zincblende GaN in F$\bar{4}$3m, +1.2% biaxial strain in the (110) plane / DFT (PBEsol) / lowest optical phonon at the zone centre (negative if imaginary) 512.8 cm⁻¹ / mean electronic relative permittivity 6.071 / long-wavelength refractive index (mean over directions) 2.464 [measured: unstrained GaN (zinc blende, F-43m): electronic permittivity = 5.35 (single crystal, 300 K); unstrained GaN (zincblende, F-43m): refractive index = 2.5 (at 413 nm)]
orthorhombic VIr, -2.4% uniaxial strain along [010] / PET-OMat-S (machine-learned potential) / lowest optical phonon at the zone centre (negative if imaginary) 108.0 cm⁻¹
ThSi2-type YSi$_2$, +3% biaxial strain in the (110) plane, other dimensions held / hybrid DFT (HSE06) / lowest optical phonon at the zone centre (negative if imaginary) 86.29 cm⁻¹
CaZnAg$_4$ in F$\bar{4}$3m / DFT (PBEsol) / lowest optical phonon at the zone centre (negative if imaginary) 30.00 cm⁻¹
VNbCSn in P$\bar{6}$m2 / DFT (PBEsol) / lowest optical phonon at the zone centre (negative if imaginary) 76.47 cm⁻¹ / resistivity from phonons at 300 K (in the basal plane) 15.44 μΩ cm / resistivity from phonons at 300 K (along c) 39.01 μΩ cm / electron-phonon coupling constant λ 0.394 / electrons' mean free path at 300 K 5.796 nm
antiperovskite La3InO in Pm-3m, +2.25% uniaxial strain along [110] / hybrid DFT (HSE06) / lowest optical phonon at the zone centre (negative if imaginary) 79.21 cm⁻¹
Sr$_2$PdCuAs$_2$ in P$\bar{6}$m2 / hybrid DFT (HSE06) / lowest optical phonon at the zone centre (negative if imaginary) 69.03 cm⁻¹
LiFeF$_6$ in P312 / GAM / lowest optical phonon at the zone centre (negative if imaginary) 103.1 cm⁻¹